At the r2SCAN ΔSCF on r2SCAN+rVV10 geometries level, an O atom (bonded to H and C, and to Cu of the surface; donating an H bond to O) of intact adsorbed iPrOH on pristine Cu2O (111) facet (areal coverage of 0.81 per square nanometer) (remark: its lab check passed, but had no case like this; another termination may be more stable; the surface is metastable, as it has a lower form; includes a rearrangement of the slab) shows an O 1s BE (vs. E_vac of the adsorbate-free surface, one-point calibration to experiment) of 538.58 eV, an O 1s BE shift from the substrate signal of 2.85 eV, an initial-state component of the O 1s binding energy shift with respect to the substrate line of 1.05 eV and a core-hole screening contribution to the O 1s BE shift relative to the substrate signal of 1.80 eV.
At the r2SCAN+rVV10 level, the short-circuited Ru/wz-AlN/Ru heterostructure with all layers (0001)-oriented (8 cation planes thick, hcp Ru strained to fit the film, abrupt single-domain model, with 1/3 N added for each outermost cation at its top interface, polarized away from the top interface, planes counted from the interface that the polarization points away from) (remark: not checked against measurements) shows a mean Bader charge per cation in cation plane 7 of 2.40 e and a mean Bader charge per cation in cation plane 8 of 2.28 e.
According to r2SCAN, a Zn atom (bonded to 5 O; to 4 O without the defect; 2.50 Å from the defect) at interstitial H (charge -1; as a hydroxyl; nearest metals Zn at 2.5 Å, In at 2.7 Å, In at 2.8 Å, In at 3.0 Å and Zn at 3.1 Å) in amorphous indium gallium zinc oxide with an atomic ratio of In:Ga:Zn = 2:1:2 (remark: not checked against measurements; a learned potential made the glass; metals trap two of the electrons, and in HSE06 such forms are almost never as stable as charge +1; includes a lasting rearrangement of the glass; without the cell's charged background, about 0.2 eV higher per unit of positive charge; with the core hole its sign may differ) has an initial-state ΔBE(Zn 1s) vs. the Zn mean in the defect-free film of -0.32 eV and a Zn 1s binding energy shift in the initial-state approximation, relative to the same atom without the defect of -0.68 eV.
According to HSE06, the complex formed by C replacing O and F replacing O (C_{O}–F_{O}) in baddeleyite (zirconium oxide) (charge 0, spin 1/2, on the O site with 4 Zr at a mean 2.21 Å and the O site with 3 Zr at a mean 2.09 Å, about C1 symmetry, nucleus: O with 4 Zr at 2.15 to 2.30 Å, 2.59 Å from the atom with the most spin) (remark: this charge is never the stable one) has a principal component of A(¹⁷O) with the smallest absolute value of -12.6 MHz, an oxygen-17 hyperfine interaction tensor eigenvalue with the middle absolute value of -13.0 MHz, a ¹⁷O HFC principal value Aii (greatest in magnitude) of -41.1 MHz and a core-polarisation term of the isotropic ¹⁷O HFCC of 7.40 MHz.
At the RPBE on r2SCAN geometries level, one impact of a neutral 5 eV F atom on F-terminated Si(100)-(2×1) (one F per dimer atom) (θ = 0°, impact point 0.1 Å from the uppermost Si atom, impact parameter 0.59 Å to an F at +1.5 Å and 0.10 Å to an Si at 0 Å relative to the top, Ts = 0 K, at the instant of maximum projectile force) (remark: not checked against measurements; one trajectory, not a mean) shows a relative potential energy (reference: substrate at rest, projectile far from the surface) of 0.74 eV.
According to PBEsol (partly with r2SCAN force constants) + T-matrix and Boltzmann transport, As on Hf's site in monoclinic HfO2 (P21/c) (charge +1, no free-carrier scattering, 1e20 defects/cm³, averaged over directions) (remark: the same calculation in r2SCAN missed its lab check on dopants that give free carriers; the defect's scattering is probably a little low; the host's anharmonic force constants fit less well than usual) has a LTC at room temperature with the defect modelled solely by changes in interatomic force constants of 11.3 W/m-K.
At the r2SCAN+rVV10 level, the etch step (*O)SiF3 + ClF3(g) → *OClF2 + SiF4(g) (ClF3 breaking the last Si-O back bond; once the site has reacted with 2 HF) on hydroxylated α-cristobalite SiO2(101) (4.9 OH/nm², single silanols) (in-plane cell area of 1.63 nm²) (remark: the saddle covers only a later part of the step) shows a zero-point contribution to the activation barrier measured from the adsorbed reactant of 0.00 eV and a ZPE(TS) − ZPE(separated reactants) of 0.03 eV.
According to r2SCAN, V_OH defect (one H inside an O vacancy) in a-In-Ga-Sn-O with In:Ga:Sn = 1:1:1 (charge +1, with H bonded to Ga at 1.74 Å, In at 2.15 Å, Sn at 2.25 Å, and 2.59 Å from the nearest O) (remark: a learned potential made the glass; this method's wavenumbers just missed their lab check) has a highest harmonic vibrational frequency of H of 1403 cm-1 and a net atomic charge of H from Bader analysis of -0.52 e.